DFT (r2SCAN) run on (101̄2)-oriented LaNiBi surface (P6₃/mmc, #194) finished: NH₃ dissociation barrier starting from the gas-phase molecule at the r2SCAN level = 0.00 eV, ΔE‡_diss(NH₃*, r²SCAN) = 0.72 eV, r2SCAN TS energy for NH₃ dissociation relative to the gas-phase molecule and clean surface = -0.16 eV, ΔE_ads of undissociated NH₃ at the r²SCAN level = -0.88 eV
DFT (r2SCAN) run on (121)-oriented Tm₃Cu₄Ga₄ surface (Immm, #71) (remark: on (121), with the saddle 0.14 eV below the gas) finished: NH₃ dissociation barrier starting from the gas-phase molecule at the r2SCAN level = 0.00 eV
DFT (r2SCAN) run on (001)-oriented ScCuGe₂ surface (P4/nmm, #129) (remark: on the Sc side of (001), nearest to Ge and Sc) finished: NH₃ dissociation barrier starting from the gas-phase molecule at the r2SCAN level = 0.22 eV, ΔE‡_diss(NH₃*, r²SCAN) = 1.24 eV, r2SCAN TS energy for NH₃ dissociation relative to the gas-phase molecule and clean surface = 0.22 eV
DFT (r2SCAN) run on CaNi3Zn2 (P6/mmm), (10-10) surface finished: NH₃ dissociation barrier starting from the gas-phase molecule at the r2SCAN level = 0.00 eV, ΔE‡_diss(NH₃*, r²SCAN) = 0.42 eV, r2SCAN TS energy for NH₃ dissociation relative to the gas-phase molecule and clean surface = -0.33 eV, ΔE_ads of undissociated NH₃ at the r²SCAN level = -0.75 eV, final-state energy for NH₃ dissociation onto adjacent sites (r2SCAN) = -1.96 eV
DFT (r2SCAN) run on (210)-oriented CoB surface (Pnma, #62) finished: NH₃ dissociation barrier starting from the gas-phase molecule at the r2SCAN level = 0.17 eV, ΔE‡_diss(NH₃*, r²SCAN) = 1.29 eV, r2SCAN TS energy for NH₃ dissociation relative to the gas-phase molecule and clean surface = 0.17 eV, ΔE_ads of undissociated NH₃ at the r²SCAN level = -1.13 eV, final-state energy for NH₃ dissociation onto adjacent sites (r2SCAN) = -1.22 eV